At the LAK on r2SCAN geometries level, a hydroxyl's H at an O vacancy holding two H (charge +2) in glassy Ga2O3 (remark: such values missed their lab check, which had only other elements; a learned potential made the glass) shows a magnitude of the ²H NQCC C_Q, 8-site average of 0.203 MHz, a ²H nuclear quadrupole coupling constant C_Q (absolute value, minimum over 8 sites) of 0.122 MHz, a magnitude of the ²H NQCC C_Q, highest of 8 sites of 0.263 MHz and a 1σ dispersion in the magnitude of C_Q (e²qQ/h) for ²H over 8 sites of 0.051 MHz. According to PBEsol ΔSCF on r2SCAN+rVV10 geometries, a C atom (bonded to 3 H and N; one of 8 alike) of intact adsorbed Hf(NMe2)4 on OH-terminated anatase TiO2(001) (4.7 terminal OH nm⁻²) (coverage 0.78 per nm²) (remark: not checked against measurements; the real surface's full reconstruction is left out; at best metastable, as a reacted form is lower) has a C 1s core-level shift (CLS) vs. C bonded to 3 H and N in gas-phase TDMAH, averaged over 8 such atoms of -0.10 eV. According to RPBE//r2SCAN+rVV10, the removal of one surface atom as NF3(g) on NbN(100) from a bare start, with 2.6 N per nm² substituted, each by 3 F (0.78 nm² cell) (remark: not checked against measurements; an upper bound) has a removal energy at the easiest site found, with any ligands taken from the surface of 11.35 eV. At the r2SCAN+rVV10 level, the etch step (*Si)3SiBr + HCl(g) → (*Si)2SiBrCl + *SiH (HCl breaking the Si-Si back bond) on Si(111):Br (1 Br per top Si) (1.15 nm² cell) shows a Si-Cl distance at the transition state (a bond that the reaction forms) of 2.93 Å, a Si-H distance at the transition state (a bond that the reaction forms) of 1.69 Å, a scissile Cl–H bond length in the transition structure of 1.91 Å, a TS bond distance of the Si–Si bond cleaved in the reaction of 2.65 Å and a lower bound for the imaginary wavenumber at the transition state of 418 1/cm. According to harmonic transition-state theory on RPBE//rev-vdW-DF2, the reaction MoOCl4* + SiI3* → MoOCl3* + SiClI3* on Mo/Si-terminated tetragonal MoSi2(110) (remark: close to its periodic image, so may depend on the cell's size) has a log10 of the forward rate coefficient in s⁻¹ per surface site at 200 °C, for unit coverages of the reactants of -2.1, a log10 of the forward rate coefficient in s⁻¹ per surface site at 300 °C, for unit coverages of the reactants of 0.3, a log10 of the forward rate coefficient in s⁻¹ per surface site at 400 °C, for unit coverages of the reactants of 2.0 and a 300 °C reverse rate constant per site at unit coverages, log10(k/s⁻¹) of -0.6. At the HSE level, a vacant oxygen site near the boundary between amorphous Al2O3 and the (-201) face of β-phase Ga2O3 (3.1 Å into the amorphous Al2O3 from interface 1, at a site bonded to 3 Al, Fermi level at the VBM of β-Ga2O3, against O2 molecules) (remark: one site in one model; not checked against measurements) shows an E_form(q = +1) of 2.40 eV and an E_form(q = 0) of 6.69 eV. According to HSE06 on r2SCAN geometries, an H atom (of a hydroxyl; nearest O at 0.968 and 2.42 Å; its O has Zn at 1.94 Å (which has 4 O), Zn at 2.08 Å (4 O), Zn at 2.20 Å (4 O)) at interstitial H (charge +1; as a hydroxyl; nearest metals Zn at 2.3 Å, Zn at 2.4 Å, Zn at 2.4 Å, Zn at 2.6 Å and Ga at 3.6 Å) in Ga-Zn-O in the amorphous phase (Ga:Zn at. ratio 1:1) (remark: such values missed their lab check, which had only other elements; a learned potential made the glass) has an electric quadrupole coupling constant C_Q of the ²H nucleus of 0.296 MHz and an asymmetry parameter η of the electric field gradient tensor of 0.05. According to r2SCAN+rVV10//rev-vdW-DF2, scission of surface-bound W(CO)5 into surface-bound W(CO)4 and CO on W(110) (remark: this method puts whole depositions too far uphill; a ligand is bound by another atom than usual) has a ΔE_rxn (species adsorbed separately) of -0.75 eV. At the transition-state theory with Eckart tunneling on PW6B95-D3(BJ)//ωB97X-D3(BJ) level, the gas-phase abstraction Mo((CH3)3CN)2Cl2 + SiH3 → Mo((CH3)3CN)2Cl + SiH3Cl (remark: not checked against measurements; overstated, as the saddle lies below the reactants) shows a log10 k at 100 °C (high-pressure limit, k in cm³ molecule⁻¹ s⁻¹) of -9.4, a log10 k at 200 °C (high-pressure limit, k in cm³ molecule⁻¹ s⁻¹) of -9.6, a log10 k at 300 °C (high-pressure limit, k in cm³ molecule⁻¹ s⁻¹) of -10.1 and a log10 k at 400 °C (high-pressure limit, k in cm³ molecule⁻¹ s⁻¹) of -10.6. At the r2SCAN+rVV10 level, the perovskite phase of GdScO3 ((110) film at +2% biaxial strain, space group Pnma) (remark: not checked against measurements) shows an effective coordination number (ECN) of scandium of 6, a maximum Sc displacement from the ideal position of 0.00 Å and a maximum O displacement from the ideal position of 0.72 Å. At the HSE06 ΔSCF on r2SCAN geometries level, an In atom (neighbours O at 2.07, 2.14, 2.14, 2.20, 2.23 and 2.62 Å; nearest metal Zn at 2.86 Å; 2.53 Å from the defect) at interstitial H (charge +1; as a hydroxyl; nearest metals Zn at 2.4 Å, In at 2.5 Å, Zn at 2.7 Å, In at 2.7 Å and Ga at 3.0 Å) in amorphous In-Ga-Zn oxide (In:Ga:Zn = 2:1:3) (remark: not checked against measurements; a learned potential made the glass; includes a lasting rearrangement of the glass; without the cell's charged background, about 0.2 eV higher per unit of positive charge) shows a ΔE_B(In 3d) with respect to the pristine-film In average of 0.25 eV. At the DD-r2SCAN level, a substitutional nitrogen impurity at the oxygen site in HZO [Pc, No. 7] (on the O site with 2 Hf + 2 Zr neighbours at a mean 2.19 Å, net spin 1 μB at charge +4 and 0 μB at charge +3) (remark: it has rearranged away from the named sites; one charge is never the lowest (negative U)) shows a (4+/3+) transition level above the valence band of 1.48 eV and a (4+/3+) transition level below the conduction band of 4.85 eV. At the r2SCAN molecular dynamics level, the recoil ejection of Mg from the surface of bare MgO(100) modified by 2:1 F-for-O replacement (5.7/nm²) (kick along the outward normal to the Mg atom, which has 1 Mg-O and 4 Mg-F bonds to the surface and lies 0.16 Å below the highest atom, 1.41 nm² cell at 0 K, one trajectory after a recoil of 13.44 eV) shows an attractive force drawing Mg back to the surface after 5.29 fs of 3.10 eV/Å, an attractive force drawing Mg back to the surface after 10.91 fs of 4.95 eV/Å, an attractive force drawing Mg back to the surface after 16.14 fs of 4.77 eV/Å, an attractive force drawing Mg back to the surface after 23.41 fs of 3.99 eV/Å, an attractive force drawing Mg back to the surface after 32.16 fs of 2.82 eV/Å and an attractive force drawing Mg back to the surface after 40.87 fs of 2.06 eV/Å. At the PBEsol ΔSCF on r2SCAN+rVV10 geometries level, a surface F atom (bonded to Si, and to Al of the adsorbate; 0.5 Å below the adsorbate-free surface's top heavy atom) beside intact adsorbed AlMe2Cl on amorphous SiO2 surface with F at an areal density of 4.1 atoms/nm² (coverage 0.69 per nm²) (remark: its lab check passed, but had no case like this; one small patch, and a learned potential made the glass; the surface is metastable, as it has a lower form; at best metastable, as a reacted form is lower) shows an E_B(F 1s) (adsorbate-free surface E_vac = 0, calibrated to one experimental line) of 694.22 eV. According to BEEF-vdW on rev-vdW-DF2 geometries, an ordered monolayer of the thiol C4H10S (R-SH → RS* + H*, R = butyl, H* on a surface anion) on clean rutile GeO2(110) slab (3.74 molecules per nm², 2 per cell) (remark: not checked against measurements; sensitive to the slab's thickness) has an energy of reaction per attached molecule starting from the unfunctionalised substrate and the gas (negative if downhill) of -0.95 eV. At the ωB97M-V//ωB97X-D3(BJ) level, the gas-phase dissociation SnCl3(dmae)⁺ (rearranged) → SnCl3 + dmae⁺ (rearranged) (dmae: 2-dimethylaminoethoxo) (remark: not checked against measurements) shows an energy of dissociation at 0 K of 0.15 eV. According to HSE, a pair made of a substitutional carbon atom and a substitutional phosphorus atom in germanium-I (at the measured lattice, charge -1, C3v symmetry) has an average C–Ge bond length (3 bonds of the defect C, 64-site supercell, single k-point) of 1.946 Å and an average P–Ge bond length (3 bonds of the defect P, 64-site supercell, single k-point) of 2.366 Å. At the RPBE//rev-vdW-DF2 level, the formation of MoBr* and O* from MoOBr* on the Mo/N-terminated β-Mo2N(001) slab shows an E_a from the adsorbed reactant of 1.69 eV. According to binary-encounter-Bethe (BEB) theory on G0W0 levels//ωB97X-D3(BJ), gaseous IrH(CO) (name: carbonylhydridoiridium) (remark: not checked against measurements) has a total electron ionization cross section at 50 eV of 10.8 Å², a total electron ionization cross section at 70 eV of 11.3 Å², a total electron ionization cross section at 100 eV of 11.0 Å², a total electron ionization cross section at 200 eV of 8.85 Å², a total electron ionization cross section at 500 eV of 5.29 Å² and a total electron ionization cross section at 1000 eV of 3.23 Å². According to PBE0-D3(BJ)/SMD//B3LYP-D4, the aqueous cleavage of the B-O bond of BF2-OSi(OH)3 (a cluster model of borosilicate glass) by OH⁻ with N(CH3)4⁺ (3 further explicit waters, etchant at 1 mol/L, its parts already together, associative path) (remark: this method missed its lab check) has a ΔG‡(25 °C, largest rise from reactants or any earlier minimum) of 92.6 kJ mol⁻¹ and a log10 of the Eyring rate constant per bond (s⁻¹) at 25 °C and 1 M preassociated etchant of -3.4. At the HSE level, interstitial P in Si2CN4 [Aea2] (remark: a lower state may be missing; the host's gap may be too narrow; this method missed its lab check) shows a (3+/1+) transition level above the valence band of 0.92 eV, a (3+/1+) transition level below the conduction band of 4.87 eV, a (1+/0) donor level above the valence band of 2.28 eV, a (1+/0) donor level below the conduction band of 3.50 eV, a (0/1-) acceptor level above the valence band of 2.74 eV and a (0/1-) acceptor level below the conduction band of 3.04 eV. According to PBE0-D3(BJ)//ωB97X-D3(BJ), the gas-phase InH(CH3)2 + AlH3 ligand-exchange product complex before dissociation into InH2(CH3) and AlH2(CH3) (singlet) (remark: not checked against measurements) has an enthalpy relative to the separated reactants at 298 K of -149.9 kJ mol⁻¹. At the r²SCAN level, interstitial O atom in the vicinity of the SiO2/Si3N4 interface (3.0 Å into the amorphous SiO2 from interface 1, bonded to 2 Si at charge 0, bonded to 2 Si at charge -2) (remark: one site in one model; a metastable level in HSE06; not converged with the cell's size; its depth differs with its charge; the same calculation in HSE06 missed its lab check) shows a thermodynamic transition level ε(-1/-2) relative to the valence band maximum of amorphous Si3N4 of 0.93 eV. At the r²SCAN level, a pair made of a substitutional germanium impurity at the silicon site and a nitrogen vacancy defect in β-silicon nitride (charge +3, on the N site with 3 Si at 1.73 Å) shows a Bader charge of one N atom 3.7 Å from the defect center of -2.32 e, a mean Bader charge per atom for 2 N atoms lying 3.8 Å from the defect center of -2.32 e and a Bader charge of one N atom 4.0 Å from the defect center of -2.31 e.